Compound	Symmetry	System	Functional	Remark	Result
intermetallic AgCu2In	F-43m	under an applied pressure of 8 GPa	DFT-PBE	-	density of states within about 0.2 eV of the Fermi energy 0.264 states/eV per atom; average band velocity magnitude at E_F 12.95 10⁵ m/s
cadmium tin sulfide CdSnS2	P4mm	-	DFT-PBEsol	doubtful	density of states within about 0.2 eV of the Fermi energy 0.134 states/eV per atom